DFT results

crystal  symmetry  case  theory  remark  result
N-(trimethylsilyl)dimethylamine on clean W(110)  -  associative (non-dissociative) adsorption at 0.88 nm⁻²  vdW-DF2  the same calculation in r2SCAN+rVV10 missed its lab check  adsorption energy E_ads (negative = exothermic) -0.63 eV
Si  -  defect pair of an interstitial O atom and a substitutional Se impurity, charge +1, Cs symmetry, local vibrational mode: the 2nd highest of 2, mostly of atoms other than the defect's O  HSE06 at r2SCAN's lattice  -  harmonic wavenumber for a supercell of 64 lattice sites with single-k-point sampling 648 cm⁻¹
Lu₃Ge₄  Cmcm, #63  structure optimized with r2SCAN, axes chosen so that c > b > a  LAK  -  areal ballistic conductance for transport normal to the (001) plane 0.296 ×10¹⁵ S/m²; areal ballistic conductance for transport normal to the (100) plane 0.322 ×10¹⁵ S/m²; areal ballistic conductance for transport normal to the (010) plane 0.250 ×10¹⁵ S/m²; areal ballistic conductance for transport normal to the (110) plane 0.313 ×10¹⁵ S/m²; areal ballistic conductance for transport normal to the (101) plane 0.320 ×10¹⁵ S/m²; areal ballistic conductance for transport normal to the (011) plane 0.254 ×10¹⁵ S/m²
C  Fd3̄m, #227  knocked-on carbon atom, E_PKA = 27.1 eV, one run, T = 0 K, 184 atoms, CN = 4 (C), initial velocity along [-0.04 -0.73 1], 35° off the PKA→bonded neighbor vector, impact parameter b = 0.4 Å to C 2.5 Å ahead  RPBE on r2SCAN geometries  not checked against measurements  excess energy of the relaxed damaged cell over the undamaged cell 7.15 eV
alpha-Ga₂O₃  R3̄c, #167  directionally averaged  HSE06 (partly with r2SCAN force constants) + Boltzmann transport (3- and 4-phonon and isotope scattering)  not checked against measurements  lattice contribution to thermal conductivity at 300 K including boundary scattering with Lb = 20 nm 5.71 W/(m K); lattice contribution to thermal conductivity at 300 K including boundary scattering with Lb = 100 nm 8.69 W/(m K); lattice contribution to thermal conductivity at 300 K including boundary scattering with Lb = 1000 nm 12.5 W/(m K)
bare amorphous InGaZnO4  -  I atom (bonded to 3 Zn of the surface) of reacted SiH2I2 (split into H2ISi (on O) and I (on Zn)), coverage 0.86 per nm²  r2SCAN+rVV10  one small patch, and a learned potential made the glass; other products may be lower  minimum adsorbate–substrate bond length d(I–Zn) 2.67 Å; I-Zn bond length to surface (max) 2.78 Å; height along the surface normal, measured from the adsorbate-free slab's topmost heavy atom -0.7 Å
monoclinic ZrO2  P21/c  Mg on Zr's site next to a vacancy of O, charge 0, on the O site with 3 Zr at 2.05 to 2.16 Å, atom: Mg with 6 O at 2.03 to 2.28 Å, part of the defect  r2SCAN  -  ground-state q_Bader(Mg) 1.70 e
beta-Si₃N₄  P6₃/m, #176  N-on-Si antisite, total spin moment of 1 μB in the -2 charge state and 0 μB in the -3 charge state  r2SCAN + one-dimensional multiphonon theory with HSE06 coupling  the carrier changes its orbital on the way; the repulsion is overstated; such values missed their lab check badly, and real capture can be far faster  direct MPE electron capture cross section at 300 K (initial charge -2) 2.7e-19 cm²
wurtzite BeO  -  interstitial Zn atom  DD-RSH-CAM  a lower state may be missing; the host's gap may be too wide; the guest may have taken a host atom's site; this method missed its lab check  (1+/2+) defect level above the top of the valence band 7.09 eV; (1+/2+) defect level below the bottom of the conduction band 4.58 eV; (0/1+) defect level above the top of the valence band 7.65 eV; (0/1+) defect level below the bottom of the conduction band 4.02 eV; (2-/0) defect level above the top of the valence band 9.87 eV; (2-/0) defect level below the bottom of the conduction band 1.81 eV
densified amorphous SiO2  -  one NH3 molecule, at one cell's bottleneck, in a ring of 6 Si and 6 O atoms, centred 2.05 Å from the nearest atom of the undisturbed glass, closest contact H to O 1.70 Å, at the transition state  r2SCAN+rVV10  the glass is a bond-switching model; a lower path may be missing  harmonic vibrational frequency of the guest's 7th highest mode with the glass atoms frozen 860 cm⁻¹; harmonic vibrational frequency of the guest's 8th highest mode with the glass atoms frozen 770 cm⁻¹; harmonic vibrational frequency of the guest's 9th highest mode with the glass atoms frozen 560 cm⁻¹; harmonic vibrational frequency of the guest's 10th highest mode with the glass atoms frozen 470 cm⁻¹; harmonic vibrational frequency of the guest's 11th highest mode with the glass atoms frozen 310 cm⁻¹
HexSH adsorbed on TiN(111), with a full layer of NH in the places of the next N  -  associative (non-dissociative) adsorption at 0.68 nm⁻²  r2SCAN+rVV10  an idealized termination  distortion energy of the surface on adsorption 0.04 eV; molecular deformation energy on adsorption 0.01 eV; interaction energy of the deformed adsorbate and surface -0.77 eV; non-local van der Waals contribution to the adsorption energy -0.50 eV
hydroxylated α-Al2O3(0001), with 15.3 bridging OH per nm²  -  Cl atom (in AlClHO; bonded to Al; accepting an H bond from O) of the adsorbed product of the step O-AlCl2* + H2O → O-AlCl(OH)* + HCl (earlier: AlCl3 monomer binds at O-H and loses Cl as HCl), coverage 0.73 per nm²  r2SCAN ΔSCF on r2SCAN+rVV10 geometries  not checked against measurements; the product may have lower forms  Cl 2p3/2 binding energy minus that of Cl bonded to Al in gaseous AlCl₃ -4.00 eV; initial-state contribution to the chlorine 2p3/2 chemical shift from chlorine bonded to aluminum in AlCl₃ vapour -2.94 eV; Cl 2p3/2 final-state shift (screening part only) vs. Al-bonded Cl in AlCl₃(g) -1.06 eV
homogeneous gas reaction SiH₄ + SiH₂ → Si₂H₆ (bond insertion)  -  -  PBE0-D3(BJ)//ωB97X-D3(BJ)  -  enthalpy of reaction at 298 K -247.2 kJ/mol
the gas-phase ion-pair formation e⁻ + Ru(dmbd) → Ru⁻ + dmbd⁺ + e⁻  -  dmbd: 2,3-dimethylbutadiene  B2GP-PLYP-D3(BJ)//ωB97X-D3(BJ)  not checked against measurements; an atom's spin-orbit lowering may be too small  thermochemical threshold at 0 K 10.27 eV
gaseous GaO⁺  -  triplet, cation of: gallium monoxide  ωB97X-D3(BJ)  -  zero point energy (ZPE) 0.029 eV; harmonic wave number ν̃_harm 463 cm⁻¹
a bilayer of α-In2Se3 (fourfold side down) on α-In2Se3 (fourfold side up) sliding from AcBbA BcCaB to AcBbA CaAbC stacking  -  sites lettered from the bottom, anions in capitals  rev-vdW-DF2  the same calculation in r2SCAN+rVV10 missed its lab check; a layer's own planes slip at some shifts, so it may keep its form only by symmetry; sensitive to the choice of valence shells  width of a shear domain wall in the Frenkel–Kontorova model 3.48 nm
amorphous In-Ga mixed oxide with a molar In-to-Ga ratio of 1:5  -  O atom (bonded to 1 In and 2 Ga at 1.88 to 2.09 Å), defect-free quenched configuration #1  r2SCAN with semicore states  such values missed their lab check; a learned potential made the glass  C_Q (e²qQ/h) of ¹⁷O 6.00 MHz
the reaction Ru(hfac)* + O* → Ru(CF3C(O)CC(CF3)O)* + OH* on Ru(0001)  -  hfac: hexafluoroacetylacetonate  rev-vdW-DF2  the barrier may be far too high, as the path may not begin at the reactant's lowest pose  C-H bond length in the transition state (breaking bond) 1.42 Å; H···O distance in the TS geometry (bond making) 1.30 Å; ν_imag of the transition state (magnitude, slab frozen) 1482 cm⁻¹; net adsorbate charge at the transition state from Bader analysis -1.59 e; zero-point energy correction to the forward activation energy -0.16 eV
TiCl₄···CH₃CH(CH₃)OH reactant complex on the gas-phase protonolysis pathway to Ti(CH₃CH(CH₃)O)Cl₃ + HCl  -  singlet state  PBE0-D3(BJ)//ωB97X-D3(BJ)  not checked against measurements  enthalpy relative to the separated reactants at 298 K -51.9 kJ/mol
the gas-phase reaction BiH2(SH) → BiH + H2S  -  -  CCSD(T)//PBE0-D3(BJ)  not checked against measurements; the products need a change of spin  ΔH‡_298K for a single step 121.2 kJ/mol
Ag  Fm3̄m, #225  substitutional Nb impurity  PBEsol  it's magnetic in only some functionals  local magnetic moment of the Nb defect atom, positive when parallel to the cell's total moment 0.00 μB
amorphous In-Zn oxide (In:Zn = 1:1)  -  O atom (bonded to 3 In and 1 Zn; 3.40 Å from the defect) at an O vacancy (charge 0; the missing O was bonded to 2 In and 1 Zn; nearest metals Zn at 1.7 Å, In at 1.7 Å, In at 2.1 Å, In at 3.2 Å and In at 3.4 Å)  LAK on r2SCAN geometries  such values missed their lab check; a learned potential made the glass  C_Q (e²qQ/h) of ¹⁷O -1.19 MHz
Nb  Im3̄m, #229  substitutional Zn impurity  PBEsol + defect scattering theory  -  residual resistivity per atomic percent in the dilute limit 4.17 μΩ cm per at.%
P21/c Hf₀.₅Zr₀.₅O₂ with 18.8% of the cations replaced by Sb, charge-balanced by O vacancies at 4.69% site concentration  -  relaxed lattice parameters and positions (zero stress), one Hf₁₃Zr₁₃Sb₆O₆₁ SQS, no configurational averaging  r2SCAN+rVV10  not checked against measurements  total energy difference with respect to the polar Pca2_1 polymorph 4.3 meV per formula unit
rutile TiO2 with 4 Hf for Ti in 8 formula units  -  one quasi-random cell, stress-free, space group Cm, the ideal rutile cell's axes a ≤ b, single domain at 0 K and fixed strain  PBEsol  the same calculation in r2SCAN+rVV10 missed its lab check; the cell is polar, so this may be a frozen ferroelectric's response; undoped rutile TiO2 comes out much too soft  large-signal εr (E ∥ c, ±1 MV/cm) 117; field-induced polarization at 1 MV/cm along c (stiffer field polarity) 9.23 μC/cm2; charged energy density at 1 MV/cm along c, in the less polarisable sense 4.37 J/cm³; P(1 MV/cm) − P(0) along c in the softer sense 11.33 μC/cm2; c-axis energy storage density (ESD) at 1 MV/cm for the softer polarity 5.67 J/cm³
an isolated pair of neutral B and Zr atoms  -  lowest electronic state found, relative to the separate atoms  scalar-relativistic CCSD(T)  not checked against measurements  interaction energy ΔE_int at 0.4 Å 849.2 eV; interaction energy ΔE_int at 0.45 Å 614.8 eV; interaction energy ΔE_int at 0.5 Å 456.1 eV; interaction energy ΔE_int at 0.6 Å 266.7 eV; interaction energy ΔE_int at 0.7 Å 162.7 eV; interaction energy ΔE_int at 0.8 Å 99.38 eV
Ruddlesden-Popper-type Sr₂TiO₄  -  (001) film clamped to the lattice of LaNiO3, space group I4/mmm, the ideal Ruddlesden-Popper cell's axes a ≤ b  r2SCAN+rVV10  this method missed its lab check; r2SCAN+rVV10 missed a lab check of how strain shifts anatase's soft mode  a-axis soft-mode frequency 177 cm⁻¹; polar soft-mode frequency ωSM along b 177 cm⁻¹; soft-mode frequency along the c axis 219 cm⁻¹; a-axis soft-mode contribution normalized to the a-axis ionic dielectric constant 0.39; soft-mode fraction of the ionic dielectric constant along b 0.39; soft-mode fraction of the ionic dielectric constant along c 0.33
Si₀.₅Ge₀.₅(100)-(2×1) with its dimer atoms each bearing one F  -  etch step (*Ge)2GeF2 + HF(g) → (*Ge)GeF3 + *GeH (HF breaking the Ge-Ge back bond; once the site has reacted with 1 F2), 1.22 nm² supercell  rev-vdW-DF2//r2SCAN+rVV10  not checked against measurements; one random arrangement of the alloy  initial-state adsorption energy E_ads (negative values indicate binding) -0.46 eV; reaction energy with the separated reactants as the zero of energy 0.03 eV
reaction Ir(EtCp)(cod)* → Ir(cod)* + (EtCp)* on Ir(211)  -  cod: 1,5-cyclooctadiene  RPBE//rev-vdW-DF2  -  activation energy (Ea) relative to the adsorbed reactant state 0.15 eV; Ea,app (from the gas-phase reactant) -0.46 eV
NbAs  I41md  free-standing 1.13 nm thick (112) film, 10 atomic layers, unlike faces with the top one Nb-terminated  RPBE on rescaled r2SCAN geometries  functionals differ widely on its moments  DOS at EF 0.738 states/(eV atom)
gas-phase reaction Zn(C2H5)(acac) → Zn(C2H5) + acac  -  acac: acetylacetonate  r2SCAN+rVV10//PBE0-D3(BJ)  not checked against measurements  reaction enthalpy at 298 K 397.2 kJ/mol
elementary step SiBr₄* + * → SiBr₃* + Br* on TaSi₂(101̄2) with Si termination  -  -  r2SCAN+rVV10//rev-vdW-DF2  not checked against measurements  reaction energy at infinite separation of the adsorbed species -1.38 eV